First-principles data

α-cristobalite SiO₂(101) slab bearing 4.9 single silanols (≡Si-OH) per square nanometer of surface, band of the Si-O stretch of OH bonded to Si (mixed with the motion of the slab's own bonds; bend of OH bonded to Si; the higher in wavenumber of 2 such; 2 modes per cell) at the reacting site before the step O-MoCl4* + SiH4 → O-MoHCl3* + SiH3Cl (earlier: MoCl5 binds at O-H and loses Cl as HCl), 1.6 nm² per periodic cell by rev-vdW-DF2 (remark: such values missed their lab check in r2SCAN+rVV10) → harmonic wavenumber (intensity-weighted mean) 947 cm-1
amorphous In-Ga-O with In:Ga = 1:5, O atom (bonded to 3 Ga at 1.82 to 1.97 Å), no defects, quench #4 by LAK on r²SCAN geometries (remark: such values missed their lab check; a learned potential made the glass) → quadrupole coupling C_Q of ¹⁷O 4.31 MHz
Si(100)-(2×1), with one Cl on each dimer atom, etch step Cl(g) → Cl (on the site's own Si and its neighbour Si), with the surface's Si-Si (the named bond) parted (the first reaction of Cl• near the Si-Si dimer bond of (*Si)2(*SiCl)SiCl; doped with As; As in place of a subsurface Si, two bonds from the site), 1.18 nm² cell by HSE06-D3(BJ)//r²SCAN+rVV10 (remark: not checked against measurements; a state is metallic, and so sensitive to the k-mesh; for very heavy doping, and the dopant's effect is uncertain by about 0.1 eV; its electronic state is in doubt; without the halogen atom's spin-orbit coupling) → reaction energy (from the separated reactants to the product) -2.41 eV
bare Cu(111), C atom (bonded to O and Co, and to Cu of the surface; one of 4 alike) of intact adsorbed Co2(CO)8, coverage 1.14 per nm² by r²SCAN ΔSCF on r²SCAN+rVV10 geometries (remark: not checked against measurements; at best metastable, as a reacted form is lower) → core-level C 1s binding-energy shift (relative to C bonded to O and Co in gaseous Co2(CO)8, a mean over 6 such atoms, after adding the adsorbate-free surface's work function) -3.12 eV, initial-state part of the C 1s shift (relative to C bonded to O and Co in gaseous Co2(CO)8, a mean over 6 such atoms, after adding the adsorbate-free surface's work function) -0.09 eV, final-state (screening) part of the C 1s shift (relative to C bonded to O and Co in gaseous Co2(CO)8, a mean over 6 such atoms, after adding the adsorbate-free surface's work function) -3.03 eV